[PBEsol] monoclinic Ir₇NiTa₄ (C2/m), +2% biaxial strain in the (001) plane, other dimensions held: electronic DOS in a window of about ±0.4 eV centered on the Fermi energy = 0.609 states/eV per atom, strain energy per atom = 25.59 meV per atom, average in-plane stress (tensile positive) = 13.22 GPa